{"compound": "rhombohedral HfNiSi", "space_group": "R3̄m", "method": "MACE-MPA-0 (machine-learned potential)", "ΔH_f [eV/atom]": -0.5}
{"compound": "orthorhombic YPtAl", "space_group": "Pnma", "method": "DFT (r2SCAN)", "ΔH_f [eV/atom]": -1.3}
{"compound": "Ru3Co5", "space_group": "Pmm2", "method": "BEEF-vdW", "remark": "doubtful: it includes the strain energy of another functional's geometry", "ΔH_f [eV/atom]": 0.1}
{"compound": "triclinic PdSi₃P₂", "space_group": "P1", "method": "BEEF-vdW", "ΔH_f [eV/atom]": -0.2}
{"compound": "orthorhombic CaAu₅Ga₂", "space_group": "Immm", "method": "hybrid DFT (HSE06)", "remark": "doubtful: it includes the strain energy of another functional's geometry", "ΔH_f [eV/atom]": -0.4}
{"compound": "monoclinic La₄SnPbO₁₀", "space_group": "P2/m", "method": "SCAN+rVV10", "ΔH_f [eV/atom]": -3.0}
{"compound": "monoclinic Y₃Ga₂Ge₂", "space_group": "C2/m", "method": "AM05", "remark": "doubtful: it includes the strain energy of another functional's geometry", "ΔH_f [eV/atom]": -0.8}
{"compound": "Al2TeSe4", "space_group": "I4/m", "method": "r2SCAN+D4", "remark": "doubtful: it includes the strain energy of another functional's geometry", "ΔH_f [eV/atom]": -0.7}
{"compound": "cubic Ta₃Ir", "space_group": "Pm3̄n", "method": "DFT (r2SCAN)", "ΔH_f [eV/atom]": -0.5}
{"compound": "orthorhombic Ti₅NbC₂As₂", "space_group": "Amm2", "method": "PET-MAD-S 1.6 (machine-learned potential)", "ΔH_f [eV/atom]": -1.0}
{"compound": "tetragonal Pt₃Ni₄Al₇", "space_group": "P4/mmm", "method": "DFT (r2SCAN)", "ΔH_f [eV/atom]": -0.8}
{"compound": "tetragonal Sc₅Ru₄Rh", "space_group": "P4/mmm", "method": "r2SCAN+SOC", "remark": "doubtful: it includes the strain energy of another functional's geometry", "ΔH_f [eV/atom]": -0.7}
{"compound": "monoclinic Mn₂Co₈AlIn₅", "space_group": "P2/m", "method": "DFT (r2SCAN)", "ΔH_f [eV/atom]": 0.0}
{"compound": "hexagonal Zr₂TiN", "space_group": "P6₃/mmc", "method": "DFT-LDA", "remark": "doubtful: it includes the strain energy of another functional's geometry", "ΔH_f [eV/atom]": -1.0}
{"compound": "rhombohedral Ga₄Al₂N₃P₃", "space_group": "R3", "method": "DFT (r2SCAN)", "ΔH_f [eV/atom]": -0.5}
{"compound": "cubic ordered Mg₀.₇₅Hg₀.₂₅Te", "space_group": "P4̄3m", "method": "PBEsol+D3", "ΔH_f [eV/atom]": -0.6}
{"compound": "rhombohedral Ba₂Rh₂Zn", "space_group": "R3̄m", "method": "GAM", "remark": "doubtful: it includes the strain energy of another functional's geometry", "ΔH_f [eV/atom]": 0.0}
{"compound": "monoclinic Co₄Pd₃Mn₂", "space_group": "C2/m", "method": "hybrid DFT (HSE06)", "remark": "doubtful: it includes the strain energy of another functional's geometry", "ΔH_f [eV/atom]": -0.2}
{"compound": "triclinic Al₈C₂S₃O₅", "space_group": "P1", "method": "DFT (PBEsol)", "ΔH_f [eV/atom]": -1.7}
{"compound": "monoclinic RbKBi₂O₄", "space_group": "C2", "method": "DFT-LDA", "remark": "doubtful: it includes the strain energy of another functional's geometry", "ΔH_f [eV/atom]": -1.4}
{"compound": "ilmenite nickel titanate", "method": "r2SCAN+rVV10", "remark": "not the ground state; doubtful: it includes the strain energy of another functional's geometry", "ΔH_f [eV/atom]": -2.5, "expt.": "formation enthalpy = -1202.4 kJ/mol (298 K)"}
{"compound": "monoclinic CaBiTeSeBr", "space_group": "C2/m", "method": "TM", "remark": "doubtful: it includes the strain energy of another functional's geometry", "ΔH_f [eV/atom]": -1.2}
{"compound": "monoclinic Zr₃Ti₂TaN₆", "space_group": "C2/m", "method": "hybrid DFT (HSE06)", "remark": "doubtful: it includes the strain energy of another functional's geometry", "ΔH_f [eV/atom]": -1.7}
{"compound": "YbBr2", "space_group": "Pbcn", "method": "TM", "remark": "doubtful: it includes the strain energy of another functional's geometry", "ΔH_f [eV/atom]": -2.3}
{"compound": "monoclinic Ag₄HgGe₂S₇", "space_group": "Cc", "method": "DFT (r2SCAN)", "ΔH_f [eV/atom]": -0.3}
{"compound": "rhombohedral CsLaTe₂", "space_group": "R3m", "method": "PBEsol+D3(BJ)", "remark": "doubtful: it includes the strain energy of another functional's geometry", "ΔH_f [eV/atom]": -1.5}
{"compound": "CaY3", "space_group": "P63/mmc", "method": "DFT (r2SCAN)", "ΔH_f [eV/atom]": 0.1}
{"compound": "triclinic Ge₂ZnO₂BrCl", "space_group": "P1̄", "method": "rev-vdW-DF2", "ΔH_f [eV/atom]": -1.2}
{"compound": "monoclinic YNiZn₃", "space_group": "P2₁/m", "method": "vdW-DF", "remark": "doubtful: it includes the strain energy of another functional's geometry", "ΔH_f [eV/atom]": -0.3}
{"compound": "orthorhombic Pd₆Cu₅Ge", "space_group": "Cmmm", "method": "DFT (PBEsol)", "ΔH_f [eV/atom]": -0.3}
{"compound": "monoclinic Ni₂Pd₂Au₃In₂", "space_group": "Cm", "method": "SOGGA", "ΔH_f [eV/atom]": -0.2}
{"compound": "orthorhombic Cs₂PdH₂", "space_group": "Pnnm", "method": "DFT-LDA", "remark": "doubtful: it includes the strain energy of another functional's geometry", "ΔH_f [eV/atom]": -0.3}